First-principles data

With r2SCAN+rVV10, we obtain for β-W(100) covered by cubic LaNi₂(100) a work of interfacial separation of 4.61 J/m², a shortest film–substrate distance of 2.47 Å and a contact potential difference (CPD) of -1.69 eV.

Calculations on orthorhombic Ag₃Sn(100) on a cubic BAs(111)B substrate with r2SCAN+rVV10 with HSE06 band edges (remark: this method failed a lab check: a barrier's change between two metals on one substrate) yield an Ec − EF at the interface of 1.55 eV and an EF − Ev at the interface of 0.201 eV.

Calculations on P-31m BaSb2O6(10-12) on Fm-3m NaCl(100) with r2SCAN+rVV10 yield a work of interfacial separation of 0.523 J/m², a shortest film–substrate distance of 2.25 Å and an interface dipole Δ of 0.533 eV.

Calculations on fcc Au(100) covered by orthorhombic Pd₇Se₄(100), coincidence cell 3 with r2SCAN+rVV10 yield a work of interfacial separation of 2.01 J/m², a shortest film–substrate distance of 2.46 Å and a contact potential difference (CPD) of -0.0109 eV.

Calculations on tetragonal BaTiO₃(100) covered by InSe(0001) [P6̄m2], coincidence cell 2 with r2SCAN+rVV10 yield a work of interfacial separation of 0.338 J/m², a shortest film–substrate distance of 3.09 Å and an interface dipole Δ of -0.129 eV.

Calculations on pyrite-type RuSe₂(100)/cubic InP(100) with r2SCAN+rVV10 with HSE06 band edges yield a valence band lineup (film measured from the substrate) of -0.327 eV and a conduction band lineup (film measured from the substrate) of -0.482 eV.

Calculations on monolayer PbI₂ stacked on monolayer WSTe with HSE06 with r2SCAN's spin-orbit shift yield a calculated energy gap of the bottom layer of 1.65 eV and a calculated energy gap of the top layer of 2.54 eV.

With r2SCAN+rVV10, we obtain for tetragonal CuAlS₂(101) covered by hexagonal Ta₃AlC₂(0001) a shortest film–substrate distance of 2.45 Å and an interface dipole Δ of 0.578 eV.

With r2SCAN+rVV10, we obtain for orthorhombic TaVO₅(100) covered by tetragonal Ga₂Te₅(100) a work of interfacial separation of 0.103 J/m², a shortest film–substrate distance of 2.87 Å and an interface dipole Δ of -0.479 eV.

With r2SCAN+rVV10 with HSE06 band edges, we obtain for rhombohedral Ba₂NF(101̄4)/cubic Ar(100) a valence band lineup (film measured from the substrate) of 8.26 eV and a conduction band lineup (film measured from the substrate) of -0.313 eV.

Calculations on GaP(100) with a ZrSi overlayer with r2SCAN with HSE06 band edges (remark: this method failed a lab check: a barrier's change between two contacts on one III–V crystal; this method failed a lab check: a barrier's change between two nitrides or other such compounds on Si or Ge) yield an Ec − EF at the interface of 1.05 eV and an EF − Ev at the interface of 1.19 eV.

Calculations on bilayer Li₂WS₄ with r2SCAN+rVV10 (remark: this method failed a lab check: work of separation) yield an interlayer separation energy of 0.145 J/m².

Calculations on monoclinic BiO₂(100)/monoclinic ScAl₃N₄(010) [wurtzite (11-20)] with r2SCAN+rVV10 with HSE06 band edges yield a valence band lineup (film measured from the substrate) of -0.632 eV and a conduction band lineup (film measured from the substrate) of -3.36 eV.

Calculations on double perovskite Ca₃WO₆(010) covered by α-W(110) with r2SCAN+rVV10 (remark: this method failed a lab check: work of separation) yield a work of interfacial separation of 2.11 J/m².

Calculations on I4/mmm CsAuCl3(112) on F-43m ZnTe(110) with r2SCAN+rVV10 yield a work of interfacial separation of 0.423 J/m², a shortest film–substrate distance of 2.25 Å and an interface dipole Δ of 0.123 eV.

Calculations on rhombohedral LaAlO₃(112̄0)/tetragonal AlInAs₂(100) [zincblende (110)] with r2SCAN+rVV10 with HSE06 band edges yield a valence band lineup (film measured from the substrate) of -3.45 eV and a conduction band lineup (film measured from the substrate) of 0.391 eV.